[r2SCAN] amorphous InGaZnO4 (cooled at 270 K/ps), Ga atom (neighbours O at 1.87, 1.87 and 1.87 Å; H at 1.53 Å; nearest metal Zn at 3.02 Å; 1.53 Å from the defect) at an O vacancy holding one H (charge +1; as H on metal; the missing O was bonded to 1 In and 3 Zn; nearest metals Zn at 1.9 Å, Zn at 2.3 Å, In at 2.6 Å, Zn at 2.9 Å and Ga at 3.2 Å) (remark: such values missed their lab check; a learned potential made the glass; includes a lasting rearrangement of the glass): ⁷¹Ga quadrupolar coupling constant C_Q = -29.2 MHz, quadrupolar asymmetry parameter η_Q = 0.16
[r2SCAN] amorphous Ga2O3 (a-Ga2O3), Ga atom (bonded to 5 O; 3.21 Å from the defect) at an O vacancy (charge +2; the missing O was bonded to 4 Ga; nearest metals Ga at 1.9 Å, Ga at 2.1 Å, Ga at 2.4 Å, Ga at 2.6 Å and Ga at 3.1 Å) (remark: such values missed their lab check; a learned potential made the glass): ⁷¹Ga quadrupolar coupling constant C_Q = -15.5 MHz, quadrupolar asymmetry parameter η_Q = 0.39
[HSE06 on r2SCAN geometries] amorphous multicomponent oxide with In, Ga and Zn cations in a mole ratio of 1:3:2, Ga atom (bonded to 5 O at 1.87 to 2.09 Å), defect-free, quenched sample 4 (remark: such values missed their lab check; a learned potential made the glass): ⁷¹Ga quadrupolar coupling constant C_Q = -13.3 MHz